Computed values

DFT-r2SCAN run on CGe13 (I-4m2, tetragonal) finished: density of states within about 0.4 eV of the Fermi level = 0.074 states/eV per atom
DFT (LDA) run on SrSi2 (P63/mmc, hexagonal) finished: density of states within about 0.4 eV of the Fermi level = 0.367 states/eV per atom
vdW-DF-cx run on Pd5FePt2 (I4/mmm, tetragonal) finished: density of states within about 0.4 eV of the Fermi level = 1.272 states/eV per atom, spin polarisation near the Fermi level = -23.56 %, largest spin moment on one atom = 3.298 μB
DFT (LDA) run on Ir5Re (Cmmm, orthorhombic) finished: density of states within about 0.4 eV of the Fermi level = 0.770 states/eV per atom
optB86b-vdW+U run on Pd3O4 (Cmmm, orthorhombic) finished: density of states within about 0.4 eV of the Fermi level = 0.475 states/eV per atom
vdW-DF3-opt2 run on NiP2 (P21/c, monoclinic) finished: density of states within about 0.4 eV of the Fermi level = 0.227 states/eV per atom
DFT-PBEsol run on Sn4Zn3MgSc4 (Imm2, orthorhombic) finished: density of states within about 0.4 eV of the Fermi level = 0.443 states/eV per atom
WC run on FeSi (Pm-3m) (remark: doubtful: the average over energy may be far from the value at the Fermi level itself, and can even change the other way) finished: density of states within about 0.4 eV of the Fermi level = 0.491 states/eV per atom
MS-PBEl run on Nb6C2ON3 (Cm, monoclinic), +1.2% biaxial strain in the (001) plane finished: density of states within about 0.4 eV of the Fermi level = 0.152 states/eV per atom
DFT-r2SCAN run on GaRhLa (Amm2, orthorhombic) finished: density of states within about 0.4 eV of the Fermi level = 0.661 states/eV per atom, Drude plasma energy (mean over directions) = 4.582 eV, resistivity times mean free path, ρλ (mean over directions) = 12.48 10⁻¹⁶ Ω m²
DFT-PBEsol run on La5P4As (Immm, orthorhombic) finished: density of states within about 0.4 eV of the Fermi level = 0.217 states/eV per atom, shear modulus (Hill average) = 45.26 GPa, Young's modulus (Hill average) = 113.3 GPa, Poisson's ratio (Hill average) = 0.252, longitudinal speed of sound in a polycrystal = 4.993 km/s, transverse speed of sound in a polycrystal = 2.873 km/s
DFT (LDA) run on WGe2 (I4/mmm, tetragonal) finished: density of states within about 0.4 eV of the Fermi level = 0.265 states/eV per atom
DFT-r2SCAN run on MoTaTi6Ge4 (C2/m, monoclinic) finished: density of states within about 0.4 eV of the Fermi level = 0.692 states/eV per atom, highest zone-centre vibration of the computed cell = 320.8 cm⁻¹, energy of mixing from Ti3MoGe2 and Ti3TaGe2 in the Cmmm structure = 2.832 meV/atom
HISS run on Fe8B3C (P422, tetragonal) finished: density of states within about 0.4 eV of the Fermi level = 0.209 states/eV per atom, spin polarisation near the Fermi level = -16.99 %, largest spin moment on one atom = 3.071 μB
DFT-r2SCAN run on PtPdIr2O8 (Immm, orthorhombic) finished: density of states within about 0.4 eV of the Fermi level = 0.585 states/eV per atom, highest zone-centre vibration of the computed cell = 763.9 cm⁻¹
MS1 run on Al3Os2Mn (Cmmm, orthorhombic) finished: density of states within about 0.4 eV of the Fermi level = 0.297 states/eV per atom, largest spin moment on one atom = 3.098 μB
DFT-r2SCAN run on MoZr2 (Fmmm, orthorhombic) finished: density of states within about 0.4 eV of the Fermi level = 1.378 states/eV per atom, Drude plasma energy (mean over directions) = 5.291 eV, resistivity times mean free path, ρλ (mean over directions) = 6.911 10⁻¹⁶ Ω m²
revTPSS run on ZrTa2N3 (Ima2, orthorhombic), on the lattice of Ta2NbN3 finished: density of states within about 0.4 eV of the Fermi level = 0.245 states/eV per atom
SOGGA run on CaMg2BN3 (P63/mmc, hexagonal) finished: density of states within about 0.4 eV of the Fermi level = 0.210 states/eV per atom
LAK run on SnLa2Ge (Pm, monoclinic) finished: density of states within about 0.4 eV of the Fermi level = 0.678 states/eV per atom
v2-sregTM run on PtMo3Se8 (R-3, rhombohedral) finished: density of states within about 0.4 eV of the Fermi level = 0.366 states/eV per atom, spin polarisation near the Fermi level = -42.35 %, largest spin moment on one atom = 1.478 μB
DFT-r2SCAN run on ZnNiPtTi (F222, orthorhombic) (remark: doubtful: the average over energy may be far from the value at the Fermi level itself, and can even change the other way) finished: density of states within about 0.4 eV of the Fermi level = 0.591 states/eV per atom
vdW-DF3-opt2 run on Zn2Sn2AsBiSb2 (C2, monoclinic) finished: density of states within about 0.4 eV of the Fermi level = 0.093 states/eV per atom
DFT (LDA) run on HfZr4VN6 (P3m1) (remark: not the ground state; doubtful) finished: density of states within about 0.4 eV of the Fermi level = 0.460 states/eV per atom